First-principles data

formula  symmetry  case  theory  result
Mn2CsF6  Fd-3m, No. 227  -  r2SCAN+U  crystallographic density Dx 3.99 g/cm3; decomposition energy (negative if stable) 1 meV per atom; total density of states (TDOS) at EF 0.18 per eV per atom
Fe3Zn3O8  C2/m, No. 12  -  r2SCAN+U  volume per atom 11 Å3/atom
PBr4Cl5  P1, No. 1  -  r2SCAN+D4  crystallographic density Dx 2.69 g/cm3; decomposition energy (negative if stable) 19 meV per atom
RbAsF6 (rubidium hexafluoroarsenate)  Fm-3m, No. 225  -  hybrid DFT (HSE06)  calculated electronic band gap 8.4 eV
Pt2Te3  R-3m  -  optB86b-vdW  net magnetic moment μ 0.0 μ_B/atom
Zr2MgI6  P-3m1, No. 164  -  r2SCAN+rVV10  net magnetic moment μ 0.0 μ_B/atom
Y3RhTe4  Cc  -  r2SCAN+rVV10  bulk modulus B 70 GPa
K2NiF5  P4/mmm  double counting: following, kelvin: 600  PBEsol+DMFT at 600 K, paramagnetic  DMFT bandgap Eg in the PM phase 4.5 eV; maximum persistent local magnetic moment along one axis in the paramagnetic state (DMFT) 2.8 μ_B; maximum DMFT instantaneous local moment √⟨m_z²⟩ 2.84 μ_B